Task: estimate the LAK on r2SCAN geometries result for a Ga atom (neighbours O at 1.81, 1.82 and 1.90 Å; nearest metal Zn at 2.72 Å; 1.73 Å from the defect) with the most spin in its sphere at an O vacancy holding one H (charge 0; as H on metal; the missing O was bonded to 2 Ga and 2 Zn; nearest metals Ga at 1.6 Å, Ga at 1.7 Å, Zn at 2.1 Å, Zn at 2.4 Å and Zn at 2.9 Å) in amorphous gallium-zinc oxide (1:1 Ga:Zn) (remark: a learned potential made the glass; this form is never the stable one in HSE06).
Answer: s-projected atomic spin population (PAW sphere) 0.041 electrons, atomic p spin population (PAW sphere) 0.053 electrons and atomic d spin population ρ$_{d}$ within the PAW radius 0.012 electrons

Q: What does r2SCAN+rVV10 give for one Cu adatom on Cl/Si(100)-(2×1) with Cl–Si–Si–Cl dimers (without surface reaction) (remark: this method missed its lab check; an atom lies within the surface)?
A: The adatom adsorption energy vs. free atom, sign chosen so that positive means bound is 2.22 eV.

Task: estimate the DFT (r2SCAN) result for the 180° DW on (100) in o-HfO$_{2}$ (Pca21) (half-unit-cell shift of the polar layers, tetragonal pattern preserved, -3% biaxial strain transverse to the polar axis) (remark: not checked against measurements).
Answer: areal energy density of the domain wall 607.3 mJ/m², DW motion barrier for a uniform one-step displacement of the whole wall, O confined to its cation tetrahedron 14.1 mJ/m² and polarisation jump ΔP across the wall, oxygen not leaving its cation tetrahedron 124.2 μC/cm2

Task: estimate the ωB97M-V//ωB97X-D3(BJ) result for gaseous MoOCl(OiPr) (name: chloro(isopropoxo)oxomolybdenum) (remark: not checked against measurements).
Answer: IP_vert 8.54 eV, first adiabatic ionization energy 8.09 eV, EA_vert 1.40 eV, EA_ad 1.59 eV and anion vertical electron detachment energy (VEDE) 1.73 eV

Task: estimate the HSE06 ΔSCF on r2SCAN+rVV10 geometries result for a surface O atom (bonded to Si, and to Hf of the adsorbate; 0.2 Å below the adsorbate-free surface's top heavy atom) beside the adsorbed product of the step O-H* + HfCp(NMe2)3 → O-Hf(C5H5)(NMe2)2* + HNMe2 on (101) surface of α-cristobalite SiO$_{2}$ with a single-silanol density of 4.9 nm⁻² (0.61 nm⁻² coverage) (remark: its lab check passed, but had no case like this; the product may have lower forms).
Answer: O 1s core-level binding energy (CLBE, from the surface's pre-adsorption vacuum level, aligned to one measured peak) 536.50 eV and O 1s binding energy shift relative to the substrate peak -1.46 eV

Task: estimate the PBE0-D3(BJ) result for the gas-phase reaction Sn(OMe)4 → SnH(OMe)3 + HCHO.
Answer: absolute wavenumber of the transition state's imaginary normal mode 620 cm-1, internuclear distance of the partially broken C-H bond in the activated complex 1.532 angstrom, internuclear distance of the partially broken Sn-O bond in the activated complex 2.331 angstrom and TS Sn-H bond distance (bond being made) 1.846 angstrom

Task: estimate the a mean-field microkinetic model on rev-vdW-DF2 (worse than guessing on published processes) result for thermally activated ALD of PtSi using PtCl₂(CO)₂/SiH₂Cl₂ cycles on PtSi(011) terminated by silicon (cell edges b < a < c) (doses: 10 Pa for 2 s then 100 Pa for 10 s, with 5 s purges) (remark: this model missed its lab check; growth from the precursor alone may be false; the model has no sink for the precursor's carbon, so any that stays limits growth; some by-products' volatility is assumed; saturation is unsure, as dense layers rebuild the surface; self-limited growth, off the film's composition).
Answer: net Pt GPC at 300 °C 2.4 atoms/nm² and net Si GPC at 300 °C 1.6 atoms/nm²

Task: estimate the hybrid DFT (HSE06) result for a Hf atom (bonded to 6 O at 1.92 to 2.23 Å; 3.0 Å from the defect's centre; 5.9 Å into the amorphous HfO2 from the interface) at interstitial H (charge +1; 4.7 Å into the amorphous HfO2 from the interface) in a stack of amorphous HfO2 on amorphous Al2O3 (remark: one small model of the interface).
Answer: ground-state Hf partial charge from intrinsic atomic orbitals 1.54 e

Task: estimate the ωB97M-V//r2SCAN+rVV10 result for the reaction Zn* + 2 HCl(g) + 2 pyridine(g) → Zn vacancy holding 2 H + ZnCl2(py)2(g) (py = pyridine) at a top Zn atom (originally bonded to 3 O) on bare wurtzite ZnO(10-10) (1.34 nm² cell) (remark: not checked against measurements).
Answer: total reaction energy per atom removed -3.34 eV

Q: What does hybrid DFT (HSE06) give for GaN (wurtzite), Lu content 25% of cation sites (σ = 0, single SQS configuration, Ga$_{36}$Lu$_{12}$N$_{48}$) (remark: not checked against measurements)?
A: The electromechanical coupling coefficient k_t² is 7.5 %.

Q: What does r2SCAN+rVV10 with PBEsol's Born charges and ε∞ give for Gd-doped, O-deficient anatase TiO$_{2}$ (2 Gd_Ti + 1 V_O in 16 f.u.) (most stable of the configurations tested, unstressed P1 structure, axes as in ideal anatase with a ≤ b, single-domain constant-strain values at 0 K) (remark: this method missed its lab check; the anatase cell is probably only metastable; the cell is polar, so this may be a frozen ferroelectric's response)?
A: The directionally averaged static relative permittivity ε$_{r}$ is 35.4, the static ε$_{r}$ (E ∥ a) is 35.7, the static κ along the b axis is 48.7 and the static dielectric constant along c is 21.7.

Q: What does rev-vdW-DF2 give for the loss of H from cyclo[CH$_{2}$CHCHCHCHCH](a) to yield C$_{6}$H$_{6}$(a) + H(a) on Mo(321)?
A: The carbon-hydrogen distance in the activated complex (bond being broken) is 1.45 angstrom, the ν$_{imag}$ of the transition state (magnitude, slab frozen) is 918 cm-1, the net charge on the adsorbate at the saddle point (Bader partitioning) is -1.06 e and the zero-point vibrational energy correction to the forward reaction barrier is -0.13 eV.

Q: What does transition-state theory on r2SCAN+rVV10 give for the reaction MoCl5 → MoCl4* + Cl* at a full inhibitor layer of acetylacetone (enol) (bound by Hacac + OH* → C5H7O2* + H2O; 2.0 per nm²), less one molecule per cell, on a-TiO$_{2}$ with an OH site density of 4.1 sites/nm² (supercell area 1.46 nm², p$_{gas}$ = 10 Pa) (remark: not checked against measurements; from a constrained structure, not a true saddle; one patch of a glass that a learned potential made; the product can fall back, so it assumes a further step that takes 1 s; the true top may be higher; with estimated vibrations)?
A: The base-10 logarithm of the per-site net rate in s⁻¹ at 250 °C, assuming no competing reactions is -1.6, the base-10 logarithm of the per-site net rate in s⁻¹ at 400 °C, assuming no competing reactions is -4.4 and the base-10 logarithm of the per-site net rate in s⁻¹ at 550 °C, assuming no competing reactions is -6.1.

Q: What does r2SCAN+rVV10 + harmonic transition-state theory on rescaled r2SCAN geometries and vibrations give for C$_{\mathrm{i}}$ migration in V in Im$\bar{3}$m, #229 (remark: the same calculation in r2SCAN missed its lab check on diffusivities; run without spin, though r2SCAN would give the crystal moments)?
A: The log₁₀ D (D in m²/s) at 100 °C is -21.8, the log₁₀ D (D in m²/s) at 400 °C is -15.0, the log₁₀ D (D in m²/s) at 800 °C is -11.9, the activation energy for diffusion from the Arrhenius slope at 400 °C is 1.12 eV and the log10 of the diffusion pre-exponential factor D$_{0}$ (m²/s) at 400 °C is -6.6.

Q: What does r2SCAN-D4/SMD//B3LYP-D4 give for the aqueous oxidation of the In-As bond of In(OH)2(H2O)-AsH2 (a cluster model of InAs) by H2O2 with H3O⁺ (3 further explicit waters, etchant at 1 mol/L, its parts already together, multistep oxidation) (remark: this method missed its lab check; the vibrations don't confirm a saddle; includes the metal's uptake of water; the metal may hold too few waters)?
A: The free energy of the In–As bond-breaking transition state TS4 relative to the isolated reactants at 25 °C is -303.2 kJ/mol.

Task: estimate the RPBE result for Mo 4-atom cluster on the bare (001) face of tetragonal W$_{2}$N (β-Mo$_{2}$N-type) (lowest total energy among the structures sampled, no cluster-surface reaction) (remark: the same calculation in r2SCAN+rVV10 missed its lab check; rests on an intact structure that is metastable against reacting with the surface; the surface is metastable, as it has a lower form).
Answer: energy gain per atom on clustering of isolated adatoms (positive if clustering is favourable) 0.67 eV, binding energy of one atom to the rest of the adsorbed cluster, relative to an isolated adatom (positive if bound) 1.32 eV, energy per atom above the bulk-metal reference 1.15 eV, average binding energy per atom of the supported cluster, free-atom reference (positive = bound) 4.50 eV and fragmentation energy into adsorbed clusters of 2 and 2 atoms 1.80 eV

Task: estimate the transition-state theory on optB88-vdW//r2SCAN+rVV10 result for bis(ethylcyclopentadienyl)ruthenium adsorbed on a full inhibitor layer of CF3COOH (bound by CF3COOH → C2O2F3* + ½ H2; 6.3 per nm²) on clean (0001) facet of Ru (lateral cell area: 1.57 nm²) (remark: not checked against measurements; with estimated vibrations).
Answer: activation energy of non-dissociative desorption at 250 °C (Arrhenius) 0.97 eV, log10 k$_{des}$ (k$_{des}$ in s⁻¹) for desorption of the intact molecule at 150 °C 6.7, log10 k$_{des}$ (k$_{des}$ in s⁻¹) for desorption of the intact molecule at 250 °C 8.9 and log10 k$_{des}$ (k$_{des}$ in s⁻¹) for desorption of the intact molecule at 350 °C 10.4

Task: estimate the ωB97M(2)//PBE0-D3(BJ) result for the gas-phase reaction ZnCl(StBu) → ZnCl(SH) + Me2C=CH2 (remark: not checked against measurements).
Answer: enthalpy of activation at 298 K (one step) 229.5 kJ/mol

Task: estimate the HSE06 ΔSCF on r2SCAN geometries result for an O atom (of a hydroxyl; neighbours Zn at 1.90 Å (which has 4 O), In at 2.12 Å (5 O); H at 0.992 Å; 0.99 Å from the defect) at interstitial H (charge -1; as a hydroxyl; nearest metals Zn at 2.5 Å, In at 2.7 Å, In at 2.7 Å, Ga at 2.9 Å and Ga at 3.6 Å) in low-density amorphous InGaZnO$_{4}$ (4.75 g/cm³) (remark: a learned potential made the glass; it may ionize in a larger cell; metals trap two of the electrons, and in HSE06 such forms are almost never as stable as charge +1; without the cell's charged background, about 0.2 eV higher per unit of positive charge).
Answer: ΔBE(O 1s) relative to the O mean in the defect-free film 0.60 eV

Q: What does ωB97M(2)//PBE0-D3(BJ) give for the gas-phase reaction Zr(CH3O)(MeCp)2(CH3) → Zr(MeCp)2(CH3) + CH3O (remark: not checked against measurements)?
A: The ΔH_298K of reaction is 430.4 kJ/mol.

Task: estimate the DFT (r2SCAN) result for an O atom (of a hydroxyl; neighbours In at 2.08 Å (which has 5 O), In at 2.26 Å (6 O), In at 2.59 Å (5 O); H at 0.986 Å; 0.99 Å from the defect) at interstitial H (charge -1; as a hydroxyl; nearest metals In at 2.6 Å, In at 2.6 Å, In at 2.7 Å, Ga at 2.8 Å and In at 2.8 Å) in amorphous In-Ga-Zn oxide (In:Ga:Zn = 2:2:1) (remark: not checked against measurements; a learned potential made the glass; it may ionize in a larger cell; metals trap two of the electrons, and in HSE06 such forms are almost never as stable as charge +1; without the cell's charged background, about 0.2 eV higher per unit of positive charge; with the core hole its sign may differ).
Answer: ΔE$_{B}$(O 1s, initial state) with respect to the pristine-film O average 0.63 eV and O 1s binding energy shift in the initial-state approximation, relative to the same atom without the defect 0.92 eV

Task: estimate the hybrid DFT (HSE06) result for Fe$_{\mathrm{Si}}$ in sinoite (Si$_{2}$N$_{2}$O) (charge -1, spin 5/2, about C1 symmetry, nucleus: N with 2 Si at 1.67 to 1.68 Å and 1 Fe at 1.90 Å, 1.9 Å from the atom with the most spin).
Answer: PAW-sphere p spin population of the atom 0.089 electrons

Q: What does r2SCAN+rVV10 give for the reaction MoOF4 → MoOF3* + F* at a full inhibitor layer of butanethiol (bound by BuSH → C4H9S* + ½ H2; 5.6 per nm²) on bare (100) face of TiN (lateral cell area: 1.78 nm²) (remark: other bonds change too; the inhibitors move aside, over an unknown barrier; the reference layer relaxed to a lower form)?
A: The QTAIM charge of the reacting Ti atom at the transition state is 1.92 e, the QTAIM charge of the reacting Mo atom at the transition state is 2.11 e and the QTAIM charge of the reacting F atom at the transition state is -0.72 e.

Q: What does HSE06 on r2SCAN+rVV10 geometries give for layered hexagonal (held flat) GaN with La on 33.3% of the cation sites (stress-free, one quasi-random Ga32La16N48 cell) (remark: not checked against measurements)?
A: The total energy difference with respect to the wurtzite phase is 278.9 meV per formula unit.